First-principles data

- indium zinc vanadium fluoride (InZnVF6) [#149], (11-20) slab, thickness t = 8.0 Å: PBEsol valence band maximum below the vacuum level 4.60 eV
- potassium lutetium oxide (KLuO2) [#166], (11-20) slab, thickness t = 5.0 Å: GAM valence band maximum below the vacuum level 3.46 eV
- potassium tin bromide (K2SnBr4) [#12], (100) slab, thickness t = 6.2 Å: optB88-vdW valence band maximum below the vacuum level 5.13 eV
- CaMg2AsSb [P3m1], (11-20) surface, 13.5 Å film: r2SCAN+rVV10 valence band maximum below the vacuum level 4.55 eV
- Cu2HfSSe2 [C2/m], (001) surface, 13.3 Å film: HSE06 valence band maximum below the vacuum level 4.99 eV
- Ag2PbBr4 [C2/m], (110) surface, 12.7 Å film: HISS valence band maximum below the vacuum level 7.45 eV
- Ge3 Si2(001) slab [#141], 20.9 Å layer with hydrogen surface passivation: HSE06 valence band maximum below the vacuum level 4.84 eV
- ZrSe2Cl2, sheet: HSE06 valence band maximum below the vacuum level 6.47 eV
- zirconium titanium iodide (ZrTiI4), neutral missing I atom (VI) (site 2 of 4) in a sheet, supercell of 36 atoms: r²SCAN valence band maximum below the vacuum level 4.22 eV
- barium niobium nitride (Ba2NbN3) [#15], (001) slab, thickness t = 19.7 Å: PBEsol valence band maximum below the vacuum level 3.71 eV
- beryllium zinc sulfide (BeZnS2) [#31], (010) slab, thickness t = 14.5 Å: SCAN valence band maximum below the vacuum level 6.24 eV
- Ga2Si2O7 [P21/c], (010) surface, 9.4 Å film: HSE06 valence band maximum below the vacuum level 8.89 eV
- magnesium orthogermanate(001) slab [#70], thickness t = 8.1 Å: r²SCAN valence band maximum below the vacuum level 6.95 eV
- indium tantalum oxide (InTaO3) [#12], (110) slab, thickness t = 12.5 Å: HISS valence band maximum below the vacuum level 6.09 eV
- tricalcium aluminate(101) slab [#139], thickness t = 10.8 Å: r2SCAN+D4 valence band maximum below the vacuum level 5.04 eV
- PbTe2 [Pnnm], (001) surface, 11.8 Å film: SCAN valence band maximum below the vacuum level 4.48 eV
- nickel perrhenate [#164], nanosheet, 2-layer-thick film: vdW-DF2 valence band maximum below the vacuum level 7.83 eV
- GaB4As5 [Imm2], (100) surface, 3.5 Å film: PBEsol+D3(BJ) valence band maximum below the vacuum level 5.45 eV
- Cs2S [Pnma], (010) surface, 13.2 Å film: PBEsol valence band maximum below the vacuum level 2.82 eV
- Ge1 O8 Si1 Sn2(010) slab [#44], thickness t = 9.7 Å: MS-PBEl valence band maximum below the vacuum level 7.16 eV
- Ge1 N2 O1 Ti1(010) slab [#9], thickness t = 12.0 Å: TM valence band maximum below the vacuum level 5.23 eV
- Ca2NiWO6 [P21/c], (010) surface, 11.0 Å film: PBEsol valence band maximum below the vacuum level 4.95 eV
- tin zirconium bromide (SnZrBr6) [#148], (11-20) slab, thickness t = 10.2 Å: rMS-RPBEl valence band maximum below the vacuum level 6.58 eV
- As4 Ga4 In1 P1(11-20) slab [#160], thickness t = 4.0 Å: PBEsol valence band maximum below the vacuum level 5.29 eV
- CuCo2As2O8 [P-1], (001) surface, 12.4 Å film: r²SCAN valence band maximum below the vacuum level 6.51 eV
- lead cadmium sulfide (Pb2CdS3) [#44], (100) slab, thickness t = 4.2 Å: HSE06 valence band maximum below the vacuum level 5.57 eV
- wurtzite cadmium oxide(11-20) slab, thickness t = 14.5 Å: BLYP valence band maximum below the vacuum level 5.52 eV
- tetragonal YOCl [P4/nmm], (100) surface, 7.7 Å film: HSE06@PBE valence band maximum below the vacuum level 7.69 eV
- BiSeBr, neutral Bi vacancy in a sheet, 36-atom cell: mBEEF (remark: doubtful) valence band maximum below the vacuum level 7.06 eV
- bismuth(III) selenide(100) slab [#11], thickness t = 14.4 Å: HSE06 valence band maximum below the vacuum level 6.01 eV
- barium hafnium selenide (Ba2HfSe4) [#139], (100) slab, thickness t = 7.7 Å: PBEsol valence band maximum below the vacuum level 4.29 eV
- HgGaTeI [P3m1], sheet, 1 layer: r2SCAN+D3(BJ) (remark: doubtful) valence band maximum below the vacuum level 5.71 eV